{"formula": "HfZr2TiO8", "sg": "I-42m", "case": "+3% strain along [100], no Poisson relaxation", "xc": "r²SCAN", "electron effective mass [electron masses]": 2.86}
{"formula": "zinc-blende GaN", "case": "P = 3 GPa", "xc": "WC", "electron effective mass [electron masses]": 0.16, "measured": "GaN (zincblende, F-43m) at ambient pressure: electron mass 0.15 m_e"}
{"formula": "GeSi4C5", "sg": "R3m", "xc": "GFN1-xTB (tight binding)", "electron effective mass [electron masses]": 0.57}
{"formula": "BiCuSeO", "sg": "P4/nmm", "xc": "optB88-vdW", "electron effective mass [electron masses]": 0.27}